Calculated properties

crystal, system, theory, remark, energy of the 0/-1 charge transition level above the valence-band maximum of germanium [eV], E_CBM(Ge) − ε(0/-1) [eV], "E(0/-1) − EV, with EV of amorphous GeO2 [eV]", "Ec − E(0/-1), amorphous GeO2 [eV]"
Ge dangling bond back-bonded to three Ge atoms near the nitrided GeO2/Ge(001) interface, "0.9 Å deep in Ge, measured from interface 1", hybrid DFT (HSE06), one site in one model; this method failed its lab check on Si and SiC, 0.01, 0.66, 3.51, 1.68